When a C atom (in C5H14InO; bonded to 3 H and C; one of 2 alike) of reacted InMe2(OiPr) (turned into C5H14InO (with H from the slab, on O)) on α-cristobalite SiO₂(101) surface with 4.9 single silanol groups per nm² (0.61 nm⁻² coverage) is calculated with r2SCAN on r2SCAN+rVV10 geometries (remark: other products may be lower), the Bader charge of C (ground state) is 0.02 e, the Bader charge of C (with the core hole, counting its charge) is -1.10 e, the adsorbate's gain of Bader electrons with the core hole (which overstates the charge transfer) is 0.06 and the range of the initial-state C 1s shifts over the like atoms (highest less lowest) is 0.24 eV.